Simulation summary

crystal & case & functional & Mo-Cl distance (breaking bond) [Å] & Mo-Cl Mayer bond order (breaking bond) & Zn-C distance (breaking bond) [Å] & Zn-C Mayer bond order (breaking bond) & Mo-C distance (forming bond) [Å] & Mo-C Mayer bond order (forming bond) \\
\hline
the transition state of the gas-phase ligand exchange MoO2Cl2 + Zn(C2H5)2 → MoO2(C2H5)Cl + Zn(C2H5)Cl & singlet path & ωB97X-D3(BJ) & 2.29 & 0.96 & 1.99 & 0.86 & 2.97 & 0.18 \\